{"formula": "NbMoO4", "sg": "I-4m2", "case": "neutral antisite Mo on the Nb sublattice, vs. pure elements, 30 atoms/cell", "xc": "WC", "remark": "doubtful: it includes the strain energy of another functional's geometry", "formation enthalpy [eV]": 2.37}
{"formula": "ordered GaP0.375As0.625", "sg": "Cm", "case": "neutral As monovacancy (site 5 of 5), vs. pure elements, 32 atoms/cell", "xc": "HSE06 hybrid DFT", "remark": "doubtful: it includes the strain energy of another functional's geometry", "formation enthalpy [eV]": 3.46}
{"formula": "NaIn2BiI6", "sg": "R3", "case": "neutral I monovacancy (site 1 of 2), vs. pure elements, 30 atoms/cell", "xc": "SevenNet-0 (machine-learned potential)", "formation enthalpy [eV]": 1.38}
{"formula": "CaCu4In", "sg": "F-43m", "case": "neutral antisite In on the Cu sublattice, vs. pure elements, 24 atoms/cell", "xc": "r2SCAN meta-GGA", "formation enthalpy [eV]": 0.00}
{"formula": "Ti2CoCuAl4", "sg": "R-3m", "case": "neutral Cu-on-Ti antisite, 32-atom cell, from the pure elements", "xc": "DFT (PBEsol)", "formation enthalpy [eV]": -1.41}
{"formula": "Ca2SnBiO6", "sg": "R3", "case": "neutral interstitial H atom, vs. pure elements, 30 atoms/cell", "xc": "r²SCAN+SOC", "formation enthalpy [eV]": 1.33}
{"formula": "Ir5In2Sn5", "sg": "I4mm", "case": "neutral antisite In on the Ir sublattice (9-fold site), vs. pure elements, 36 atoms/cell", "xc": "MS-B86bl", "remark": "doubtful: it includes the strain energy of another functional's geometry", "formation enthalpy [eV]": 2.10}
{"formula": "ZnSn2", "sg": "Fm-3m", "case": "neutral H interstitial, 24-atom cell, Sn-rich", "xc": "DFT (PBEsol)", "formation enthalpy [eV]": 0.98}
{"formula": "MoSiC2", "sg": "R3m", "case": "neutral C-on-Mo antisite, 28-atom cell, from the pure elements", "xc": "revTPSS", "remark": "doubtful: it includes the strain energy of another functional's geometry", "formation enthalpy [eV]": 1.94}
{"formula": "ordered Hg0.125Zn0.875S", "sg": "Cm", "case": "neutral interstitial H atom, vs. pure elements, 32 atoms/cell", "xc": "DFT-LDA", "remark": "doubtful: it includes the strain energy of another functional's geometry", "formation enthalpy [eV]": 1.39}
{"formula": "HfPt4Se9Te", "sg": "P3m1", "case": "neutral Pt monovacancy (site 4 of 4), vs. pure elements, 45 atoms/cell", "xc": "BEEF-vdW", "remark": "doubtful: it includes the strain energy of another functional's geometry", "formation enthalpy [eV]": 2.97}
{"formula": "Co7Ge", "sg": "Pmm2", "case": "neutral Ge monovacancy, supercell size: 32 atoms, chemical potential limit: Ge-rich", "xc": "DFT (PBEsol)", "formation enthalpy [eV]": 2.55}
{"formula": "Mg2Zn4S5Se", "sg": "Cm", "case": "neutral S vacancy (site 5 of 5), 36-atom cell, from the pure elements", "xc": "SCAN+rVV10", "remark": "doubtful: it includes the strain energy of another functional's geometry", "formation enthalpy [eV]": 4.35}
{"formula": "ZrPtSe2Te2", "sg": "P-3m1", "case": "neutral Pt monovacancy, vs. pure elements, 24 atoms/cell", "xc": "DFT-LDA", "remark": "doubtful: it includes the strain energy of another functional's geometry", "formation enthalpy [eV]": 2.37}
{"formula": "ordered Sn0.5Ge0.25Si0.25O2", "sg": "P2/m", "case": "neutral Ge monovacancy, vs. pure elements, 48 atoms/cell", "xc": "MACE-MPA-0 (machine-learned potential)", "formation enthalpy [eV]": 10.10}
{"formula": "LaOH", "sg": "R-3m", "case": "neutral interstitial Li atom, vs. pure elements, 24 atoms/cell", "xc": "MACE-MPA-0 (machine-learned potential)", "formation enthalpy [eV]": 0.47}
{"formula": "Hf2TiN2O3", "sg": "Amm2", "case": "neutral O vacancy (site 1 of 4), 48-atom cell, from the pure elements", "xc": "r2SCAN meta-GGA", "remark": "doubtful: it includes the strain energy of another functional's geometry", "formation enthalpy [eV]": 6.80}
{"formula": "Ge4Si7C", "sg": "R3", "case": "neutral Si monovacancy (site 5 of 5), vs. pure elements, 24 atoms/cell", "xc": "rev-vdW-DF2", "remark": "doubtful: it includes the strain energy of another functional's geometry", "formation enthalpy [eV]": 0.86}
{"formula": "GeSi4C2", "sg": "Cm", "case": "neutral Si vacancy (site 1 of 8), 42-atom cell, from the pure elements", "xc": "r2SCAN meta-GGA", "formation enthalpy [eV]": -0.37}
{"formula": "La5Rh2Ge", "sg": "Fmmm", "case": "neutral antisite Ge on the Rh sublattice, vs. pure elements, 32 atoms/cell", "xc": "r2SCAN meta-GGA", "formation enthalpy [eV]": -0.45}
{"formula": "Y6Ge3Se2Te", "sg": "C2/m", "case": "neutral Ge monovacancy (site 1 of 2), vs. pure elements, 36 atoms/cell", "xc": "HSE06 hybrid DFT", "remark": "doubtful: it includes the strain energy of another functional's geometry", "formation enthalpy [eV]": 2.26}
{"formula": "SrRhCoO6", "sg": "P312", "case": "neutral interstitial Rh, vs. pure elements, 27 atoms/cell", "xc": "SCAN", "remark": "doubtful: it includes the strain energy of another functional's geometry", "formation enthalpy [eV]": -2.34}
{"formula": "MnZn2O3", "sg": "Cc", "case": "neutral Mn monovacancy, vs. pure elements, 36 atoms/cell", "xc": "DFT (PBEsol)", "remark": "doubtful: it relaxed to a cell whose proportions differ from the given one's by over 8%", "formation enthalpy [eV]": 2.43}
{"formula": "BaMgAg", "sg": "I4/mmm", "case": "neutral interstitial Mg, vs. pure elements, 30 atoms/cell", "xc": "MACE-MPA-0 (machine-learned potential)", "formation enthalpy [eV]": 1.24}